DFT results

an O vacancy with 2 N in place of 2 O beside it near the interface of amorphous HfO2 on amorphous InGaZn4O7, 0.6 Å into the amorphous InGaZn4O7 from interface 1 | TASK (remark: one site in one model; one charge is only metastable; the glass itself may hold the carrier; a nearby site is lower; a lower state of another sort isn't counted; the defect moves or rebonds away from this site; includes a wider rearrangement of the stack; an unsure charge correction; the same calculation in HSE06 missed its lab check) | Fermi level above the amorphous InGaZn₄O₇ VBM at which charge states +3 and +2 have equal formation energy -0.41 eV
interstitial H atom in the vicinity of the a-Al₂O₃/a-InGaZn₄O₇ interface, depth of 1.7 Å in amorphous InGaZn₄O₇ from interface 2, 1 O neighbor(s) in charge state +1, 2 Zn neighbor(s) in charge state -1 | HISS (remark: one site in one model; one charge is only metastable; the glass itself may hold the carrier; its depth differs with its charge; the same calculation in HSE06 missed its lab check) | Fermi level above the amorphous InGaZn₄O₇ VBM at which charge states +1 and -1 have equal formation energy 4.00 eV